At the r2SCAN+rVV10//rev-vdW-DF2 level, C2H4 adsorbed on Al/Cu-terminated θ-CuAl2(101) (remark: the same calculation in rev-vdW-DF2 missed its lab check on binding energies) shows a Gibbs adsorption energy within the harmonic approximation at 200 °C and 10 Pa of 0.57 eV, a Gibbs adsorption energy within the harmonic approximation at 300 °C and 10 Pa of 0.82 eV and a Gibbs adsorption energy within the harmonic approximation at 400 °C and 10 Pa of 1.06 eV.